{"compound": "bixbyite In2O3", "space_group": "Ia-3", "system": "nitrogen-titanium pair (N_{O}–Ti_{In}), charge +3, spin 1/2, on the In site with 6 O at a mean 2.19 Å, about C1 symmetry, nucleus: In with 5 O at 2.10 to 2.16 Å, 3.53 Å from the atom with the most spin", "method": "PBEsol on HSE06 geometries", "quadrupole coupling eQVzz/h of ¹¹⁵In [MHz]": 227, "net spin on the atom (in its Voronoi cell) [electrons]": 0.005}